Simulation summary

According to PBEsol on r2SCAN+rVV10 geometries, aluminum replacing hafnium paired with a vacancy of oxygen at the 180-degree domain wall on (100) in polar orthorhombic (Pca21) Hf₀.₅Zr₀.₅O₂ (with the tetragonal pattern kept and the polar layers in register, cations ordered in planes that alternate along c, charge +1, defect at (0, 0, 0) and (0.25, -0.25, -0.25) of the non-polar parent's cell, 3-fold O site, one defect per 51 Å² of wall, wall moving with oxygen staying in its cation tetrahedron) (remark: not checked against measurements; the wall slides freely from some places; the fixed cell favours places midway through a step; depends on the cell's width; uncorrected for its images' field, which can attract the wall) has a ΔE_barrier for the DW to pass the defect, overall, easier direction of 0.695 eV and a ΔE_barrier for the DW to pass the defect, overall, harder direction of 1.072 eV. According to r2SCAN+rVV10, substitutional Au on the Mo site in freestanding 2H-MoTe₂ monolayer has a favored charge state with the Fermi energy at the gap centre of 0.00 e.